## interstitial oxygen near the 4H-SiC(0001)/Al2O3 interface, 0.4 Å into the amorphous Al2O3 from interface 2, the C face, (000-1), of 4H-SiC against Al2O3, bonded to 3 Si at charge +2, bonded to 2 Al + 1 C at charge -2, Fermi level at the VBM of 4H-SiC, against O2 molecules
HSE06 results
remark: one site in one model; not checked against measurements
formation energy (charge 0): -1.34 eV

## HCOO on CO-precovered Mo(110) (10.7 CO/nm²), periodic surface cell of 1.12 square nanometres
RPBE//rev-vdW-DF2 results
remark: the same calculation in rev-vdW-DF2 missed its lab check on clean surfaces
formation energy (against H2O(g), CH4(g) and H2(g)): 2.55 eV
change in adsorption energy from the clean surface (positive if weaker): 1.57 eV

## AlH(CH3) adsorbate on the CoAl(110) slab with mixed Al–Co termination and a pre-existing Cl adlayer of 6.6 atoms/nm², periodic surface cell of 0.91 square nanometres
RPBE//rev-vdW-DF2 results
remark: the same calculation in rev-vdW-DF2 missed its lab check on clean surfaces; a bond is so stretched that an adsorbate may be little more than its pieces; an adsorbed state may be short-lived
formation energy (against Al(s) and CH4(g)): -0.80 eV
change in adsorption energy from the clean surface (positive if weaker): 0.32 eV

## Hf(CH3O)(MeCp)2 adsorbed on Si-terminated HfSi(210) (axes b < c < a)
r2SCAN+rVV10//rev-vdW-DF2 results
remark: the same calculation in rev-vdW-DF2 missed its lab check
formation energy (against Hf(s), CH4(g), H2O(g) and H2(g)): 9.93 eV

## OH adsorbed on Ir(111) precovered with 7.8 Cl per nm², 1.03 nm² cell
optB88-vdW//rev-vdW-DF2 results
remark: the same calculation in rev-vdW-DF2 missed its lab check on clean surfaces; the layer rearranges into a higher form than its reference, and a lower one may exist; the search may have missed a lower arrangement of the layer
formation energy (against H2O(g) and H2(g)): 0.42 eV
change in adsorption energy from the clean surface (positive if weaker): 0.24 eV

## interstitial O near the interface of Al2O3 on cation-terminated In0.5Ga0.5As(001), 5.8 Å into the amorphous Al2O3 from interface 1, the upper cation-terminated (001) face of In0.5Ga0.5As against Al2O3, bonded to 2 Al + 1 O at charge 0, bonded to 3 Al at charge -2, Fermi level at the VBM of In0.5Ga0.5As, against O2 molecules
HSE06 results
remark: one site in one model; not checked against measurements
formation energy (charge 0): 1.19 eV

## Rh(CH2CHCH)(CO)2 adsorbed on the Rh (100) facet
r2SCAN+rVV10//rev-vdW-DF2 results
remark: the same calculation in rev-vdW-DF2 missed its lab check
formation energy (against Rh(s), CH4(g), H2O(g) and H2(g)): 4.63 eV

## interstitial Cl near the a-HfO2/a-In3GaZn2O8 interface, 0.3 Å into the amorphous In3GaZn2O8 from interface 2, bonded to 1 O + 1 Zn at charge +1, bonded to 2 Hf + 1 Zn at charge -1, Fermi level at the VBM of amorphous In3GaZn2O8, against Cl2 molecules
HSE06 results
remark: one site in one model; includes a wider rearrangement of the stack; the defect moves or rebonds away from this site; not converged with the cell's size; not checked against measurements
formation energy (charge -1): 3.83 eV

## interstitial H near the a-ZrO2/a-Al2O3 interface, 0.3 Å from interface 2 in a-Al2O3, bonded to 1 O for q = +1 and to 2 Zr for q = -1, E_F at the VBM of a-ZrO2, relative to H2 molecules
r2SCAN results
remark: one site in one model; the H stays a proton, with its electrons on the stack's own atoms; not checked against measurements
formation energy (charge 0): 2.14 eV

## interstitial H near the a-Al2O3/a-SiO2 interface, 3.6 Å from interface 1 in a-SiO2, bonded to 1 O for q = +1 and to 1 Si for q = -1, E_F at the VBM of a-Al2O3, relative to H2 molecules
r2SCAN results
remark: one site in one model; not checked against measurements
formation energy (charge 0): 2.26 eV

## CH3NCH on IrSi(011) (axes b < a < c), Si termination, precovered with 7.6 Si per nm², periodic surface cell of 1.57 square nanometres
optB88-vdW//rev-vdW-DF2 results
remark: the same calculation in rev-vdW-DF2 missed its lab check on clean surfaces
formation energy (against CH4(g), NH3(g) and H2(g)): 0.56 eV
change in adsorption energy from the clean surface (positive if weaker): -0.91 eV

## N vacancy near the Si3N4/polar-GaN interfaces, 1.4 Å into the GaN from interface 1, the Ga face, (0001), of GaN against Si3N4, at a site bonded to 4 Ga, Fermi level at the VBM of GaN, against N2 molecules
HSE06 results
remark: one site in one model; a lower state of another sort isn't counted; not checked against measurements
formation energy (charge -1): 7.06 eV

## interstitial H near the interface of amorphous Al2O3 on SnO(001), 0.4 Å into the amorphous Al2O3 from interface 1, bonded to 1 O at charge +1, bonded to 1 Sn at charge -1, Fermi level at the VBM of SnO, against H2 molecules
HSE06+D3(BJ) results
remark: one site in one model; its depth differs with its charge; not checked against measurements
formation energy (charge -1): 1.17 eV

## V_O near the interface of orthorhombic HfO2 with its (100) face on amorphous Al2O3, 5.9 Å into the orthorhombic HfO2 from interface 1, at a site bonded to 3 Hf, Fermi level at the VBM of orthorhombic HfO2, against O2 molecules
r2SCAN results
remark: one site in one model; not checked against measurements
formation energy (charge +1): 3.38 eV
formation energy (charge 0): 6.78 eV
formation energy (charge -1): 11.23 eV
formation energy (charge -2): 15.55 eV

## interstitial Ag near the a-Al2O3/a-InGa3Zn2O8 interface, 1.5 Å into the amorphous InGa3Zn2O8 from interface 2, bonded to 4 O at charge +3, bonded to 3 O + 1 Zn at charge +1, Fermi level at the VBM of amorphous InGa3Zn2O8, against fcc Ag
HSE06 results
remark: one site in one model; includes a wider rearrangement of the stack; a hybrid's energy for a metal is a doubtful reference; not checked against measurements
formation energy (charge +1): -1.32 eV

## OH adsorbate on RuSi(110) in the CsCl structure, terminated by both Ru and Si, carrying 13.4 preadsorbed O per nm², periodic surface cell of 0.97 square nanometres
r2SCAN+rVV10//rev-vdW-DF2 results
remark: the same calculation in rev-vdW-DF2 missed its lab check on clean surfaces; the surface itself rearranges; the layer rearranges into a lower form than its reference; may include a further rebuilding of the surface
formation energy (against H2O(g) and H2(g)): -0.85 eV
change in adsorption energy from the clean surface (positive if weaker): -0.44 eV

## interstitial H near the interface of GeO2 on Ge(001), 0.3 Å into the amorphous GeO2 from interface 1, bonded to 1 O at charge +1, bonded to 1 Ge at charge -1, Fermi level at the VBM of Ge, against H2 molecules
HISS results
remark: one site in one model; not checked against measurements
formation energy (charge +1): -0.01 eV

## Al(C2H5)2 adsorbed on Al-terminated NiAl(100)
r2SCAN+rVV10//rev-vdW-DF2 results
remark: the same calculation in rev-vdW-DF2 missed its lab check
formation energy (against Al(s), CH4(g) and H2(g)): 1.63 eV

## AlH adsorbed on Al-terminated D023-ZrAl3(110)
rev-vdW-DF2 results
remark: this method missed its lab check
formation energy (against Al(s) and H2(g)): -0.05 eV

## a-Ga-Zn-O (Ga:Zn = 2:1) containing an O_i defect, at a site where it rests at charge 0 as a peroxide ion, with O bonded to Ga at 1.89 Å, Ga at 2.00 Å, Zn at 2.45 Å, and O bonded to Zn at 1.97 Å, Ga at 2.07 Å, Fermi level at the conduction band minimum, against ½O2
HSE06 (relaxed in HSE06) results
remark: a learned potential made the glass; not checked against measurements, and a related check on crystals missed; one site in one model
formation energy (charge -1): 0.01 eV

## interstitial O near the interface of amorphous Al2O3 on amorphous In3GaZn2O8, 2.6 Å into the amorphous In3GaZn2O8 from interface 2, bonded to 1 O + 1 Zn at charge +1, bonded to 1 Ga + 1 In + 1 Zn at charge -2, Fermi level at the VBM of amorphous In3GaZn2O8, against O2 molecules
HISS results
remark: one site in one model; not checked against measurements
formation energy (charge 0): 0.73 eV

## SiFCH3 adsorbed on Si-terminated ZrSi2(021) (axes c < a < b)
r2SCAN+rVV10//rev-vdW-DF2 results
remark: the same calculation in rev-vdW-DF2 missed its lab check
formation energy (against CH4(g), SiH4(g), HF(g) and H2(g)): -1.92 eV

## oxygen vacancy near the a-HfO2/a-In2O3 interface, 5.0 Å deep in amorphous In2O3 measured from interface 1, site bonded to 4 In atoms, Fermi level at its own VBM, O2 molecules as reservoir
HISS results
remark: one site in one model; not checked against measurements
formation energy (charge 0): 3.41 eV

## Al(CH3)2ClF adsorbed on the Al/Ru-terminated RuAl(110) surface
RPBE//rev-vdW-DF2 results
remark: the same calculation in rev-vdW-DF2 missed its lab check; an adsorbate has partly split
formation energy (against Al(s), CH4(g), HCl(g), HF(g) and H2(g)): -1.17 eV

## Ge interstitial near the interface between HfO2/SiO2 and Si0.75Ge0.25(001) strained to Si, 1.4 Å into the amorphous SiO2 from interface 4, the lower (001) face of Si0.75Ge0.25 against SiO2, bonded to 3 O at charge +2, bonded to 1 H + 1 O + 2 Si at charge 0, Fermi level at the VBM of Si0.75Ge0.25, against Ge
r2SCAN results
remark: one site in one model; its depth differs with its charge; not checked against measurements
formation energy (charge +1): 2.69 eV

## interstitial K in the Si4O5N2/Si(001) interface region, 0.3 Å into the Si from interface 2, bonded to 1 H + 2 N + 6 O at charge +1, bonded to 1 H + 2 N + 2 O + 2 Si at charge -1, Fermi level at the VBM of Si, against bcc K
HISS results
remark: one site in one model; its depth differs with its charge; a hybrid's energy for a metal is a doubtful reference; not checked against measurements
formation energy (charge +1): -0.18 eV

## Si monovacancy near the interface between Si3N4 and Si(001), in Si, d = 3.8 Å from interface 1, site CN = 4 (Si), E_F − E_V(Si) = 0, referenced to Si
r2SCAN results
remark: one site in one model; the defect moves or rebonds away from this site; includes a wider rearrangement of the stack; not converged with the cell's size; not checked against measurements
formation energy (charge -2): 4.11 eV

## AlH(CH3) adsorbed on Al/Ir-terminated IrAl(110) precovered with 3.9 Al per nm², 1.02 nm² cell
optB88-vdW//rev-vdW-DF2 results
remark: the same calculation in rev-vdW-DF2 missed its lab check on clean surfaces; an adsorbed state may be short-lived
formation energy (against Al(s) and CH4(g)): -0.83 eV

## O interstitial near SiO2 on both polar faces of Al0.25Ga0.75N, 0.4 Å into the amorphous SiO2 from interface 2, the N face, (000-1), of Al0.25Ga0.75N against SiO2, bonded to 1 N + 1 Si at charge +1, bonded to 1 Al + 1 Ga + 1 Si at charge -2, Fermi level at the VBM of Al0.25Ga0.75N, against O2 molecules
r2SCAN results
remark: one site in one model; not checked against measurements
formation energy (charge 0): -0.13 eV
formation energy (charge -1): 2.62 eV

## Ge monovacancy near the interface between SiO2 and Ge(001), 0.8 Å into the Ge from interface 1, at a site bonded to 2 Ge + 2 O, Fermi level at the VBM of Ge, against Ge
HISS results
remark: one site in one model; the defect moves or rebonds away from this site; not converged with the cell's size; not checked against measurements
formation energy (charge -3): 5.07 eV

## atomic H adsorbed on Si-terminated NiSi2(111) precovered with 15.6 Si per nm², periodic surface cell of 1.15 square nanometres
optB88-vdW//rev-vdW-DF2 results
remark: the same calculation in rev-vdW-DF2 missed its lab check on clean surfaces
formation energy (against H2(g)): -0.17 eV
change in adsorption energy from the clean surface (positive if weaker): 0.14 eV

## interstitial H near the interface of SiO2 on Si0.75Ge0.25(001) strained to Si, 0.9 Å into the amorphous SiO2 from interface 2, bonded to 1 O at charge +1, bonded to 1 Si at charge -1, Fermi level at the VBM of Si0.75Ge0.25, against H2 molecules
r2SCAN results
remark: one site in one model; not checked against measurements
formation energy (charge +1): 1.01 eV